Computed values

| compound | theory | remark | charge-state transition level (+1/0) referenced to the VBM [eV] | charge-state transition level (+1/0) under the CBM [eV] | Fermi-level position of the +1/0 charge-state transition, with the vacuum level as zero [eV] | charge-state transition level (0/-1) referenced to the VBM [eV] | charge-state transition level (0/-1) under the CBM [eV] | Fermi-level position of the 0/-1 charge-state transition, with the vacuum level as zero [eV] |
|---|---|---|---|---|---|---|---|---|
| Ti_Mo–H_ad complex in free-standing monolayer 2H-MoTe₂ | r2SCAN+rVV10+SOC | the same atoms are lower as another defect; such values missed their lab check | -0.19 | 1.23 | -5.14 | 0.38 | 0.65 | -4.56 |